FeCoSn4 (space group I422), neutral Sn-on-Fe antisite, 24-atom cell by DFT-HSE06 (remark: doubtful) → total spin moment m_s of the cell 13.81 μB
Hf2TiPt2Ni2As4 (space group Pm) by DFT-HSE06 → density of states within about 0.4 eV of the Fermi energy 0.194 states/eV per atom